DFT results

amorphous Hf0.7Sr0.3O1.03N0.44 on GaN | dielectric-dependent PBE0 (remark: a learned potential made the glass) | calculated gate dielectric bandgap 4.280 eV
P42/mnm MoO2(101) on a C2/c Ta2O5(100) substrate | r2SCAN+rVV10 | closest atomic contact across the interface 2.07 Å | interface dipole -1.87 eV
I41/amd TbPO4(100) on an I4/mmm La2O2Te(101) substrate | r2SCAN+rVV10 | work of interfacial separation 0.72 J/m² | closest atomic contact across the interface 2.17 Å | interface dipole 1.47 eV
P-3m1 NiTe2(0001) on a P-3m1 BaMg2P2(0001) substrate | r2SCAN+rVV10 (remark: this method failed a lab check: work of separation) | work of interfacial separation 0.59 J/m²
HfS2/TeO2 heterobilayer | HSE06 with r2SCAN's spin-orbit shift | calculated bandgap of the bottom layer 3.665 eV | calculated bandgap of the top layer 2.007 eV
P213 RuGe(110)/F-43m AlAs(110) heterojunction | r2SCAN+rVV10 with HSE06 band edges | VBO (film − the substrate) 0.96 eV | CBO (film − the substrate) -0.47 eV
Fddd Sc2S3(001) on a F-43m GaP(110) substrate | r2SCAN+rVV10 | work of interfacial separation 1.21 J/m² | closest atomic contact across the interface 2.37 Å | interface dipole -0.78 eV
P-1 Fe3Al2Si3(001) on I4/mmm Th2N2Te(101) | r2SCAN+rVV10 | work of interfacial separation 2.20 J/m² | closest atomic contact across the interface 1.91 Å | interface dipole 2.22 eV
I4/mmm OsAl2(001) contacted by Pnnm CrB4(100) | r2SCAN+rVV10 with HSE06 band edges (remark: this method failed a lab check: a barrier's change between two metals on one substrate) | φBn 0.53 eV | φBp 0.50 eV
Fm-3m BaF2(111) on a Fm-3m HfN(100) substrate | r2SCAN+rVV10 (remark: an idealized interface; this method failed its lab check) | relaxed-ion interfacial 1/C -1.4 m²/F | ΔEOT (relaxed ions) -0.5 Å
I4/mmm Sr2TiO4(001) contacted by Pm-3m NiAl(110) | r2SCAN+rVV10 with HSE06 band edges (remark: this method failed a lab check: a barrier's change between two metals on one substrate) | φBn 0.21 eV | φBp 3.32 eV
Pna21 CdP2(100) on an I41/a CaZnF4(001) substrate | r2SCAN+rVV10 | work of interfacial separation 0.53 J/m² | closest atomic contact across the interface 2.50 Å | interface dipole 0.54 eV
single-layer arsenene supported on In(101) | r2SCAN+rVV10 | unrelaxed W_sep 0.453 J/m² | out-of-plane spacing between the 2D layer and the electrode 3.012 Å | WF of the contact 3.910 eV | VL shift on addition of the two-dimensional layer 0.227 eV
ScRh3 on CdSe(0001) | r2SCAN with HSE06 band edges (remark: this method failed its lab check) | φBn -0.40 eV | φBp 1.81 eV
junction between MgS and In0.75Al0.25P, (110) orientation, at the in-plane lattice constant of Ge | HSE06 + SOC (remark: this method failed a lab check: barrier for electrons) | CBO (second layer − the first layer) -0.438 eV
F-43m BeTe(110) on I-42d ZnSiAs2(110) | r2SCAN+rVV10 with dielectric-dependent hybrid r2SCAN band edges (remark: not checked against measurements) | VBO (film − the substrate) -0.22 eV | CBO (film − the substrate) 0.73 eV